First-principles data

With DFT (r2SCAN), we obtain for a neutral Ru vacancy (8-fold site) in Mo2Ru4CuAl in R-3m (32-atom cell, from the pure elements) a formation energy of 1.90 eV.
Calculations on the (10-11) surface of Co3Ga2Al2 in R-3m (10.2 Å film) with DFT (LDA) yield a magnetic moment of 0.00 μB/atom.
Calculations on ScPd2In2 in P-3m1, No. 164 with DFT (PBEsol) yield a volume of 19.5 Å³/atom.
Calculations on the (0001) surface of WNi3 in P63/mmc, No. 194 (thickness t = 4.2 Å) with TM yield a calculated band gap of 0.00 eV.
Calculations on the (100) surface of SrS3 in P-421m, No. 113 (thickness t = 16.6 Å) with DFT (PBEsol) yield an electron affinity of 4.08 eV.
Calculations on Ba2CuGa3Ge4 in P-4m2, No. 115 with hybrid DFT (HSE06) yield a density of states within about 0.4 eV of the Fermi level of 0.252 states/eV per atom.
Calculations on Fe substituting for Co in Li2CoGeS4 in Pc (1 in 4) with PBE0-1/3 yield a calculated widest gap near the Fermi level of 4.576 eV, a calculated gap between filled and empty levels of 4.576 eV, a net spin moment of the cell of 13 μB and a largest spin moment on one atom of 3.606 μB.
Calculations on the (11-20) surface of ZrNiCuAl in P-6m2, No. 187 (thickness t = 8.3 Å) with DFT (r2SCAN) yield a work function of 4.28 eV.